Simulation summary

- AlB2-type magnesium diboride (P6/mmm), substitutional Ru on the Mg site (Ru_Mg), site fraction 1/18: HSE (remark: doubtful: it includes the strain energy of another functional's geometry) substitution energy -1.06 eV
- YB₆ (yttrium hexaboride) (Pm3̄m), substitutional Cd on the Y site (Cd_Y), site fraction 1/8: r²SCAN+SOC substitution energy 4.72 eV
- Sc5Ge3 (P63/mcm), Au substituting for Sc (8-fold site), 1 in 20: r²SCAN substitution energy 1.61 eV
- Mg4AuSn (R-3m), Ga substituting for Mg (10-fold site), 1 in 16: DFT-LDA (remark: doubtful: it includes the strain energy of another functional's geometry) substitution energy 0.11 eV
- Ga₇AlN₅P₃ (Pm), substitutional C on the N site (C_N) (site 1 of 5), site fraction 1/10: SevenNet-l3i5 (machine-learned potential) substitution energy 1.67 eV
- Mg₂PN₃ (Cmc2₁), substitutional Nb on the Mg site (Nb_Mg), site fraction 1/12: r²SCAN substitution energy 3.82 eV
- Co3Si (P63/mmc), Cr substituting for Co, 1 in 18: r²SCAN+rVV10 (remark: doubtful: the cells may be in different spin or electronic states, so their differences needn't come from the stated change) substitution energy -1.24 eV
- Si2GeSn (I212121), Ga substituting for Si (next to 2 Ge and 2 Si), 1 in 16: PET-OMat-S (machine-learned potential) substitution energy -0.09 eV
- ZrIrSn (P6̄2c), substitutional Cd on the Sn site (Cd_Sn), site fraction 1/12: r²SCAN-L (remark: doubtful: it includes the strain energy of another functional's geometry) substitution energy 0.85 eV
- Ge₆Si₃C (Cm), substitutional Sn on the Ge site (Sn_Ge) (site 3 of 6), site fraction 1/18: PET-OMat-S (machine-learned potential) substitution energy 0.62 eV
- Au₂AgIn₂Sn (P4̄m2), substitutional Li on the Au site (Li_Au), site fraction 1/8: GGA-PBEsol substitution energy 0.32 eV
- SiC (carborundum) (P3m1), substitutional B on the C site (B_C) (site 5 of 5), site fraction 1/20: r²SCAN (remark: doubtful) substitution energy 2.35 eV
- ordered Sn₀.₃₁₂₅Ge₀.₃₁₂₅Si₀.₃₇₅ (P3m1), substitutional In on the Ge site (In_Ge) (site 5 of 5), site fraction 1/15: HSE substitution energy 0.34 eV
- ordered Sn₀.₃Ge₀.₆Si₀.₁ (Cm), substitutional Al on the Ge site (Al_Ge) (site 2 of 6), site fraction 1/18: r²SCAN substitution energy 0.10 eV
- Ti₂NbTa₂C₅ (R3̄m), substitutional Mg on the Ti site (Mg_Ti), site fraction 1/8: r²SCAN substitution energy 3.32 eV
- Ti₄Co₇Ge₆ (Im3̄m), substitutional W on the Ge site (W_Ge), site fraction 1/12: optPBE-vdW (remark: doubtful: it includes the strain energy of another functional's geometry) substitution energy 1.36 eV
- CaAl₂SiO₆ (Cc), substitutional Ni on the Al site (Ni_Al) (6-fold site), site fraction 1/8: r²SCAN+rVV10 (remark: doubtful: it includes the strain energy of another functional's geometry) substitution energy 6.42 eV
- Ga8P2As3Sb3 (Pm), Ge substituting for Ga (site 1 of 8), 1 in 16: r²SCAN (remark: doubtful) substitution energy 1.39 eV
- Ni3Ti-type TiPt₃, substitutional Zn on the Pt site (Zn_Pt) (site 2 of 2), site fraction 1/24: GGA-PBEsol substitution energy 0.47 eV
- WMoIr₃Co₃ (P6̄m2), substitutional Pd on the Co site (Pd_Co), site fraction 1/9: PET-OMat-S (machine-learned potential) substitution energy 0.23 eV
- VNi14Ga (P4/mmm), Pd substituting for Ni (site 1 of 5), 1 in 28: SevenNet-l3i5 (machine-learned potential) substitution energy 0.13 eV
- ordered HgS₀.₁Se₀.₁Te₀.₈ (P1), substitutional Bi on the Te site (Bi_Te) (site 7 of 8), site fraction 1/16: r²SCAN substitution energy 1.17 eV
- V3Mo4 (R-3), W substituting for Mo (next to 2 Mo and 6 V), 1 in 16: r²SCAN substitution energy 0.08 eV
- BeCd₄Te₅ (I4̄), substitutional Au on the Cd site (Au_Cd), site fraction 1/12: PET-OMat-S+D3(BJ) (machine-learned potential) substitution energy 1.05 eV